Calculated properties

Sm-doped polar orthorhombic Hf0.5Zr0.5O2 (Pca2₁) with Sm on 18.8% of cation sites and charge-compensating vacancies on 4.69% of O sites (stress-free, one quasi-random Hf13Zr13Sm6O61 cell) was studied in r2SCAN+rVV10 (remark: the polar phase is strongly distorted; a more distorted form of the stress-free polar phase is lower), where its average effective coordination number of Sm equals 6.7, its average bond distance of Sm to its bonded neighbors equals 2.339 Å, its average effective coordination number of Hf equals 6.5, its average bond distance of Hf to its bonded neighbors equals 2.125 Å, its average effective coordination number of Zr equals 6.3 and its average bond distance of Zr to its bonded neighbors equals 2.136 Å.